First-principles data

AlFe₂BiO₆ (R3, No. 146), neutral Bi monovacancy (V(Bi)), supercell of 40 atoms | AM05 | net μ_spin per cell: 3 Bohr magnetons | maximum local spin moment: 3.728 Bohr magnetons
zinc-blende AlP (F-43m), Zn substituting for Al, 1 in 27 | DFT-PBEsol (remark: doubtful) | net μ_spin per cell: 0.000 Bohr magnetons | maximum local spin moment: 0.000 Bohr magnetons